First-principles data

regular N atom (as a self-trapping site) near the interface of SiO2 on Si3N4, 6.2 Å into the amorphous Si3N4 from interface 2, at a site bonded to 3 Si by HSE06 hybrid DFT (remark: one site in one model; one charge is only metastable; the glass itself may hold the carrier; the carrier is trapped on other atoms nearby; this method missed its lab check) => (+1/0) charge transition level above the a-Si₃N₄ VBM -0.03 eV, trap level (+1/0) below EC of a-Si₃N₄ 4.48 eV, (+1/0) charge transition level above the a-SiO₂ VBM 2.31 eV, trap level (+1/0) below EC of a-SiO₂ 5.17 eV